alpha-HgI2 (P42/nmc) by rVV10 -> K_0 17 GPa; vs measured: bulk modulus 15.08 GPa (tetragonal, 293 K, adiabatic, Hill average from single-crystal constants, ultrasonic pulse)
Ba2ScSbO6 (P4/mmm) by GGA-PBEsol -> K_0 142 GPa
WVO4 (Cmmm) by MACE-MPA-0 (machine-learned potential) (remark: doubtful: it relaxed to a cell whose proportions differ from the given one's by over 8%) -> K_0 186 GPa
PtCu4 (R-3m) by EAM (force field) -> K_0 138 GPa
Na3AsSe4 (P-421c) by PET-OMat-S (machine-learned potential) -> K_0 19 GPa
LaYOsMg (F-43m) by GGA-PBE -> K_0 74 GPa
Mn5HgTe6 (P3m1) by MACE-MPA-0 (machine-learned potential) -> K_0 40 GPa
Mg3Cd2Zn3Se8 (Cmm2) by PET-OMat-S (machine-learned potential) -> K_0 48 GPa
In3Ga2AlSb6 (P3m1) by PET-OMat-S+D3(BJ) (machine-learned potential) -> K_0 44 GPa
Zn2NBr (Pnma) by MACE-MPA-0+D3(BJ) (machine-learned potential) -> K_0 56 GPa
AuAl2Bi2 (C2/c) by MACE-MPA-0 (machine-learned potential) -> K_0 55 GPa
Mg2Hg4S3Se3 (P3m1) by PET-MAD-S 1.6 (machine-learned potential) -> K_0 50 GPa
TiRu2Al (Fm-3m), on the lattice of TiNi2Al by SevenNet-l3i5 (machine-learned potential) -> K_0 349 GPa
Ca3NbO4 (Pm-3m) by PET-OMat-S (machine-learned potential) -> K_0 104 GPa
Cs2ClBr (P4/mmm) by MACE-MPA-0 (machine-learned potential) -> K_0 14 GPa
YGa2N3 (P-3m1) by GGA-PBE -> K_0 175 GPa
HgBi2 (P6/mmm) by LDA -> K_0 56 GPa
Al3As2Sb (P3m1) by r²SCAN -> K_0 68 GPa
Ac2ZnSn (Fm-3m) by GGA-PBEsol -> K_0 49 GPa
Hg3S2Se (R3) by Stillinger-Weber (force field) -> K_0 62 GPa
TiSi5N8 (F-43m) by GGA-PBEsol -> K_0 286 GPa
CaPbPt3O8 (R3m) by SevenNet-0 (machine-learned potential) -> K_0 117 GPa
La4Y2O9 (R3) by r²SCAN -> K_0 127 GPa
InSb-I by r2SCAN+D3(BJ) -> K_0 45 GPa; vs measured: bulk modulus 46.5 GPa (zincblende, ultrasonic)
Ta4VC5 (I4/mmm) by PET-OMAD-S (machine-learned potential) -> K_0 299 GPa
GeSSe (P3m1) by PBE+D3(BJ) -> K_0 40 GPa
Rb (Im-3m) by optB88-vdW -> K_0 5 GPa; vs measured: bulk modulus 2.66 GPa (298 K, isothermal)
ScAlN2 (P4/mmm) by MACE-MPA-0 (machine-learned potential) -> K_0 225 GPa
Li4NaF5 (R-3m) by PET-MAD-S 1.6 (machine-learned potential) -> K_0 66 GPa
BiSbTe3 (Cm), ordering with Cm symmetry, 41% of pairs unlike by PET-OMat-S+D3(BJ) (machine-learned potential) -> K_0 36 GPa
SrPbO2 (R-3m), at 4 GPa by PET-MAD-S 1.6 (machine-learned potential) -> K_0 110 GPa
CdHgBe3Se5 (Imm2) by PET-MAD-S 1.6 (machine-learned potential) -> K_0 63 GPa